DFT results

## tetragonal Mg₂VCO₂ [I4/mmm]
r2SCAN results
mass density: 4.30 g/cm3
ΔE vs. competing phases: 80 meV per atom
cohesive energy Ec: 5.67 eV atom⁻¹
density of states at the Fermi level: 0.16 per eV per atom

## orthorhombic Ba₂CeS₄ [Pbam]
r2SCAN+rVV10 results
mass density: 4.35 g/cm3
ΔE vs. competing phases: 6 meV per atom
cohesive energy Ec: 5.32 eV atom⁻¹

## orthorhombic Fr₄SeCl₂ [Cmmm]
r2SCAN+rVV10 results
mass density: 4.91 g/cm3
ΔE vs. competing phases: 109 meV per atom

## Re3CN [R-3m]
r2SCAN results
mass density: 17.43 g/cm3
ΔE vs. competing phases: 5 meV per atom
cohesive energy Ec: 7.08 eV atom⁻¹
density of states at the Fermi level: 0.18 per eV per atom

## CsTaWO6 [Ima2]
r2SCAN results
mass density: 7.00 g/cm3
ΔE vs. competing phases: -42 meV per atom
cohesive energy Ec: 6.47 eV atom⁻¹

## Pb5As2 [R-3m]
optB86b-vdW results
mass density: 9.84 g/cm3
density of states at the Fermi level: 0.443 per eV per atom

## cubic La₆Ni₆P₁₇ [I4̄3m]
r2SCAN results
mass density: 5.37 g/cm3
ΔE vs. competing phases: -23 meV per atom
cohesive energy Ec: 4.80 eV atom⁻¹
density of states at the Fermi level: 0.21 per eV per atom

## WMoO6 [Pc]
r2SCAN+U results
mass density: 5.86 g/cm3
ΔE vs. competing phases: 3 meV per atom

## cubic PaOs₃B [Pm3̄m]
r2SCAN+rVV10 results
mass density: 18.26 g/cm3
ΔE vs. competing phases: 21 meV per atom
cohesive energy Ec: 8.18 eV atom⁻¹
density of states at the Fermi level: 0.23 per eV per atom

## orthorhombic LaRuSi₃ [Cmmm]
r2SCAN results
mass density: 5.55 g/cm3
ΔE vs. competing phases: 164 meV per atom
cohesive energy Ec: 5.42 eV atom⁻¹
density of states at the Fermi level: 0.53 per eV per atom

## rhombohedral Li₉Al₁₀O₁₉ [R3]
r2SCAN results
mass density: 3.35 g/cm3
ΔE vs. competing phases: 83 meV per atom
cohesive energy Ec: 5.61 eV atom⁻¹

## monoclinic Y₂ThRu₂ [C2/c]
r2SCAN results
mass density: 8.59 g/cm3
ΔE vs. competing phases: 1 meV per atom
cohesive energy Ec: 5.77 eV atom⁻¹
density of states at the Fermi level: 0.34 per eV per atom

## triclinic Rb₆Er₈O₁₂(O₂)₃ [P1̄]
r2SCAN0 results
mass density: 6.51 g/cm3
ΔE vs. competing phases: 92 meV per atom

## tetragonal Cu₅HgSn₂Te₄Se₄ [P4̄2m]
r2SCAN results
mass density: 6.27 g/cm3
ΔE vs. competing phases: 21 meV per atom
cohesive energy Ec: 3.10 eV atom⁻¹
density of states at the Fermi level: 0.30 per eV per atom

## MgSnAsP [I212121]
r2SCAN+rVV10 results
mass density: 3.97 g/cm3
ΔE vs. competing phases: 3 meV per atom
cohesive energy Ec: 3.37 eV atom⁻¹

## LaBi2 [P21/c]
r2SCAN+rVV10 results
mass density: 9.37 g/cm3
ΔE vs. competing phases: 17 meV per atom
cohesive energy Ec: 3.98 eV atom⁻¹
density of states at the Fermi level: 0.10 per eV per atom